Computed values

Q: What does r²SCAN+U give for perovskite HoVO3?
A: The Ho RMS displacement per axis at 298 K is 0.065 Å, the V RMS displacement per axis at 298 K is 0.056 Å and the O RMS displacement per axis at 298 K is 0.073 Å.

Q: What does r²SCAN give for CaZnPF [P4/nmm, #129]?
A: The Ca RMS displacement per axis at 298 K is 0.096 Å, the Zn RMS displacement per axis at 298 K is 0.099 Å, the P RMS displacement per axis at 298 K is 0.089 Å and the F RMS displacement per axis at 298 K is 0.097 Å.

Q: What does r²SCAN+rVV10 give for the barium calcium selenide BaCa4Se5 [C2/m, #12]?
A: The Ba RMS displacement per axis at 298 K is 0.093 Å, the Ca RMS displacement per axis at 298 K is 0.099 Å and the Se RMS displacement per axis at 298 K is 0.094 Å.

Q: What does r²SCAN give for BaSr2MgSi2O8 [P-3m1, #164]?
A: The Ba RMS displacement per axis at 298 K is 0.095 Å, the Sr RMS displacement per axis at 298 K is 0.078 Å, the Mg RMS displacement per axis at 298 K is 0.070 Å, the Si RMS displacement per axis at 298 K is 0.062 Å and the O RMS displacement per axis at 298 K is 0.097 Å.

Q: What does r²SCAN give for V3Ga2N [P4132]?
A: The V RMS displacement per axis at 298 K is 0.061 Å, the Ga RMS displacement per axis at 298 K is 0.065 Å and the N RMS displacement per axis at 298 K is 0.066 Å.

Q: What does r²SCAN+rVV10 give for lead(II) selenite [P21/m, #11]?
A: The Pb RMS displacement per axis at 298 K is 0.124 Å, the Se RMS displacement per axis at 298 K is 0.101 Å and the O RMS displacement per axis at 298 K is 0.137 Å.

Q: What does r²SCAN give for Y4PtGa12 intermetallic [Im-3m, #229]?
A: The Y RMS displacement per axis at 298 K is 0.083 Å, the Pt RMS displacement per axis at 298 K is 0.085 Å and the Ga RMS displacement per axis at 298 K is 0.089 Å.

Q: What does r²SCAN+rVV10 give for platinum(IV) selenide [R-3m, #166]?
A: The Pt RMS displacement per axis at 298 K is 0.093 Å and the Se RMS displacement per axis at 298 K is 0.102 Å.

Task: estimate the r²SCAN+rVV10 result for the barium strontium arsenide BaSrAs2 [P-62m, #189].
Answer: Ba RMS displacement per axis at 298 K 0.101 Å, Sr RMS displacement per axis at 298 K 0.102 Å and As RMS displacement per axis at 298 K 0.106 Å

Q: What does r²SCAN give for beta-gallium oxide hydroxide?
A: The Ga RMS displacement per axis at 298 K is 0.061 Å, the O RMS displacement per axis at 298 K is 0.067 Å and the H RMS displacement per axis at 298 K is 0.121 Å.

Task: estimate the r²SCAN result for the magnesium indium gallium oxide Mg3InGaO6 [R3m, #160].
Answer: Mg RMS displacement per axis at 298 K 0.075 Å, In RMS displacement per axis at 298 K 0.068 Å, Ga RMS displacement per axis at 298 K 0.064 Å and O RMS displacement per axis at 298 K 0.076 Å

Q: What does r²SCAN give for the calcium lanthanum silver fluoride CaLaAgF6 [P3, #143]?
A: The Ag RMS displacement per axis at 298 K is 0.280 Å, the Ca RMS displacement per axis at 298 K is 0.091 Å, the La RMS displacement per axis at 298 K is 0.078 Å and the F RMS displacement per axis at 298 K is 0.105 Å.

Q: What does r²SCAN give for the barium strontium oxide Ba2SrO3 [Fddd, #70]?
A: The Ba RMS displacement per axis at 298 K is 0.093 Å, the Sr RMS displacement per axis at 298 K is 0.088 Å and the O RMS displacement per axis at 298 K is 0.107 Å.

Task: estimate the r²SCAN result for Y3Pd [Pnma].
Answer: Y RMS displacement per axis at 298 K 0.106 Å and Pd RMS displacement per axis at 298 K 0.118 Å

Q: What does r²SCAN give for LaPtSbO6 [P312, #149]?
A: The La RMS displacement per axis at 298 K is 0.076 Å, the Pt RMS displacement per axis at 298 K is 0.060 Å, the Sb RMS displacement per axis at 298 K is 0.062 Å and the O RMS displacement per axis at 298 K is 0.086 Å.

Task: estimate the r²SCAN+rVV10 result for the tantalum telluride Ta2Te3 [C2/m, #12].
Answer: Ta RMS displacement per axis at 298 K 0.083 Å and Te RMS displacement per axis at 298 K 0.089 Å